Simulation summary

When the reaction O-H* + MoOCl4 → O-MoOCl3* + HCl at a full inhibitor layer of acetylacetone (enol) (bound by Hacac + OH* → C5H7O2* + H2O; 3.6 per nm²) on a-Al2O3 (7.2 OH/nm²) (lateral cell area: 1.11 nm²) is calculated with HSE06-D3(BJ)//r2SCAN+rVV10 (remark: not checked against measurements; from a constrained structure, not a true saddle; one patch of a glass that a learned potential made; the adsorbed precursor is ionized, so this holds only at about one per cell; the slab has a lower form), the activation energy E_a referenced to the adsorbed state is 2.15 eV.

When wurtzite GaN containing 8.33 at.% gadolinium relative to total cations ((0001) film, -2% biaxial strain, one Ga44Gd4N48 SQS, lowest-barrier unconstrained switching path found, 48 f.u.) is calculated with r2SCAN+rVV10 (remark: not checked against measurements), the switching barrier E_b is 106.3 meV per formula unit.

We ran LDA on r2SCAN+rVV10 geometries on an isolated slab with 5 metal-atom layers built from bulk non-polar Pbcn HfO2 in the (111) orientation (reference cell for hkl: 4.9 × 5.7 × 5.2 Å, O → NH substitutions per face: 2 per 48 Å²) (remark: not checked against measurements) and found that its E_rel of the parent crystal (reference: bulk monoclinic P21/c) is 184.9 meV per cation.

We ran binary-encounter-Bethe (BEB) theory on Hartree-Fock orbitals with an ωB97M-V threshold on gaseous (CH2SiH2)3 (name: 1,3,5-trisilacyclohexane) and found that its maximum total electron ionization cross section σ_max is 19.2 Å².

We ran transition-state theory on optB88-vdW//r2SCAN+rVV10 (no better than guessing on published processes) on the initial uptake of RuO4 after the inhibitor pivalic acid (100 Pa; a layer with a one-molecule gap in each cell wherever it stays) on bare TiN(100) versus amorphous Si3N4 with 4.3 NH2 and 4.3 NH per nm² (precursor at 10 Pa) (remark: r2SCAN+rVV10 missed its lab check on sticking probabilities; first steps on ideal surfaces, not a film's selectivity; one patch of a glass that a learned potential made; the slab has a lower form; this approach missed its lab check on selectivity; uptake on Si3N4 is rough; uptake on TiN(100) is rough) and found that its log₁₀ of the uptake-rate ratio of TiN(100) to Si3N4 at 150 °C is 9.0, its log₁₀ of the uptake-rate ratio of TiN(100) to Si3N4 at 250 °C is 8.0 and its log₁₀ of the uptake-rate ratio of TiN(100) to Si3N4 at 350 °C is 7.6.

We ran DFT-r2SCAN on wurtzite-type AlN with scandium on 16.7% of the cation sites, segregated to every second (0001) plane (Al40Sc8N48 supercell, zero stress, monodomain) and found that its e33 is 1.76 C/m2, its e31 is -0.61 C/m2, its e15 is -0.29 C/m2 and its e31,f is -1.32 C/m2.

We ran LAK on r2SCAN geometries on an O atom (bonded to 2 In and 2 Ga; 3.79 Å from the defect) at interstitial H (charge -1; as a hydroxyl; nearest metals In at 2.6 Å, In at 2.7 Å, Ga at 2.9 Å, Ga at 3.0 Å and Ga at 3.2 Å) in amorphous indium gallium oxide with an atomic In:Ga ratio of 1:2 (remark: such values missed their lab check; a learned potential made the glass; metals trap two of the electrons, and in HSE06 such forms are almost never as stable as charge +1; includes a lasting rearrangement of the glass) and found that its ¹⁷O quadrupole coupling constant (C_Q) is 1.89 MHz.

When the O atom (of those within 4 Å) whose 1s level changes most at an O vacancy (charge 0) in amorphous indium gallium zinc oxide with an atomic ratio of In:Ga:Zn = 1:3:2 is calculated with HSE06 on r2SCAN geometries (remark: such values missed their lab check; a learned potential made the glass), the ¹⁷O C_Q magnitude (mean of 18 sites) is 4.55 MHz, the smallest absolute ¹⁷O quadrupole coupling constant C_Q among 18 sites is 1.67 MHz, the largest absolute ¹⁷O NQCC (C_Q) of 18 oxygen sites is 6.31 MHz, the ¹⁷O NQCC (C_Q) magnitude scatter (1σ, N = 18 sites) is 1.36 MHz, the mean absolute ¹⁷O NQCC (C_Q) for the 4 sites with a first coordination shell of 2 Ga and 1 Zn is 5.21 MHz and the mean absolute ¹⁷O NQCC (C_Q) for the 3 sites with a first coordination shell of 1 Ga and 3 Zn is 3.46 MHz.

We ran optB88-vdW//rev-vdW-DF2 on the reaction Ta((CH3)3CN)N* → TaN* + (CH3)3CN* on N-terminated ε-TaN(10-11) (remark: the same calculation in rev-vdW-DF2 missed its lab check; no saddle, and the path may rise further) and found that its energy barrier of the proposed pathway from the adsorbed reactant is 1.16 eV.

We ran DFT-r2SCAN on N on O's site in amorphous InGaZnO4 of low density (4.75 g/cm³) (charge 0, with N bonded to Zn at 2.02 Å, In at 2.14 Å, In at 2.17 Å) (remark: a learned potential made the glass) and found that its QTAIM charge of that N atom is -1.10 e.

We ran PBE0-D3(BJ)//ωB97X-D3(BJ) on dissociative ionization of gaseous Ru(CO)3(PH3) to Ru(CO)3⁺ + PH3 + 2e⁻ by electron impact (remark: not checked against measurements) and found that its minimum energy thermochemically required for the reaction at 0 K is 9.09 eV.

When the reaction BCl3(g) + H* → BCl2* + HCl(g) (exchange with a surface group; the two bonds swap partners) at a surface Ge atom next to Ge on Si(001)-(2×1)-H surface (2.36 nm² slab cell) is calculated with r2SCAN+rVV10 (remark: not checked against measurements), the E_a (relative to the adsorbed state) is 1.37 eV, the ΔE_TS with reactants at infinite separation as reference is 1.11 eV, the reverse reaction barrier relative to the adsorbed product state is 0.74 eV and the maximum uphill energy along the full pathway through desorption, from any state to any later one is 1.37 eV.

When Mg solute at the CSL-matched Cu(111)‖Ru(0001) interface (substitutional Cu site, distance to interface 3.2 Å, area per solute atom 0.72 nm², surface unit cell ratio 13:12, rotation angle 16.1°, Ru strain -2.7% and -2.7%) is calculated with DFT-r2SCAN (remark: not checked against measurements; an idealized interface, with no sites tried inside the Ru), the energy change on moving the solute from a substitutional site in bulk Cu to the segregation site is -0.06 eV.

We ran r2SCAN ΔSCF on r2SCAN+rVV10 geometries on a Cl atom (in Cl2HHfO; bonded to Hf; one of 2 alike) of the adsorbed product of the step O-HfCl3* + H2O → O-HfCl2(OH)* + HCl (earlier: HfCl4 binds at O-H and loses Cl as HCl) on (101) face of alpha-cristobalite SiO2 carrying 4.9 hydroxyls per square nanometre as single silanols (adsorbed at a surface density of 0.61 × 10¹⁴ per cm²) (remark: not checked against measurements; the product may have lower forms) and found that its Cl 2p3/2 core-electron binding energy shift (ΔCEBE) relative to Cl bound to Hf in an isolated HfCl4 molecule is -1.21 eV, its initial-state contribution to the Cl 2p3/2 core-level shift relative to Cl bonded to Hf in gas-phase HfCl4 is -0.71 eV and its final-state effect on the Cl 2p3/2 core-electron binding energy shift from Cl bonded to Hf in gaseous HfCl4 is -0.50 eV.

When the F-H pair (F_{i}–H_{i}) in monoclinic zirconium dioxide in P21/c (charge -1, spin 1/2, about C1 symmetry, nucleus: Zr with 7 O at 2.11 to 2.30 Å and 1 H at 2.43 Å, with the most spin) is calculated with PBEsol on HSE06 geometries (remark: not checked against measurements; this charge is never the stable one; the sign means little, as η is near 1), the quadrupolar coupling constant of ⁹¹Zr is 15.7 MHz.

When the reaction [CH3S]* + HfCl4 → Cl* + [CH3S]HfCl3 at a full inhibitor layer of methanethiol (bound by MeSH → CH3S* + ½ H2; 6.1 per nm²) on bare Cu(111) (1.48 nm² cell) is calculated with r2SCAN+rVV10 (remark: not checked against measurements; from a constrained structure, not a true saddle), the ΔE‡ relative to the separated reactants is -0.46 eV and the activation energy E_a referenced to the adsorbed state is 0.57 eV.